HCl on the clean Ta-terminated (0001) surface of θ-TaN, coverage 1.12 per nm², intact by RPBE (remark: the surface is metastable, as it has a lower form; at best metastable, as a reacted form is lower in r2SCAN+rVV10) => shortest bond length between an Cl atom of the adsorbate and an Ta atom of the surface 2.87 angstrom
adsorbed Cl atom on the bare (100) surface of TaC, coverage 0.78 per nm² by rev-vdW-DF2 => shortest bond length between an Cl atom of the adsorbate and an Ta atom of the surface 2.41 angstrom